Calculated properties

compound, space group, theory, remark, formation energy [eV per atom], measured
PrNi2Sb2, I4/mmm, MACE-MPA-0 (machine-learned potential), not the ground state, -0.6, -
Ge2Ga2Te5, R3m, r²SCAN+rVV10, doubtful: it includes the strain energy of another functional's geometry, -0.2, -
Co2NiB, Pnma, GGA-PBE, -, -0.2, -
SrAl2HfO6, I-42m, GGA-PBE, doubtful: it includes the strain energy of another functional's geometry, -3.1, -
A15 V3Pt, -, GGA-PBE, doubtful: it includes the strain energy of another functional's geometry, -0.4, -
Ag3Cu3Ga2, P-6m2, MACE-MPA-0 (machine-learned potential), -, 0.0, -
chalcopyrite CuAlS2, -, PET-OMAD-S+D3(BJ) (machine-learned potential), -, -0.9, -
TiSi2-type TiGe2, -, SCAN, doubtful: it includes the strain energy of another functional's geometry, -0.5, -
CdSiN2, R3m, PET-OMat-S (machine-learned potential), -, -0.1, -
Tl2LiInCl6, P4/mmm, PET-OMat-S (machine-learned potential), -, -1.4, -
ScSbSe2Te, R3m, PET-OMAD-S+D3(BJ) (machine-learned potential), -, -0.8, -
Ga4PAs2Sb, Amm2, PBEsol+D3(BJ), -, -0.2, -
SrO2, I4/mmm, GGA-PBEsol, -, -2.0, "formation enthalpy -641.42 kJ/mol, or -2.216 eV/atom (298 K)"
NbSSe, P-6m2, LDA, doubtful: it includes the strain energy of another functional's geometry, -1.1, -
Ba2HfMnO6, P4/mmm, GGA-PBE, not the ground state, -2.7, -
TaOS, Pmn21, GGA-PBE, -, -1.7, -